DFT results

AlAu2Ti, (110) film, about 9 Å thick, with Ga for the outermost Al by r2SCAN meta-GGA → E_vac − EF 4.39 eV
Ga2Cu2ScCa(11-20) in P-3m1, #164, 8.6 Å film by r2SCAN meta-GGA → E_vac − EF 4.01 eV
NiMoTi2(110) in P4/mmm, #123, 8.7 Å film by DFT (PBEsol) → E_vac − EF 4.37 eV
Rh3Ti(111) in Pm-3m, #221, 13.2 Å film by MS-PBEl → E_vac − EF 4.55 eV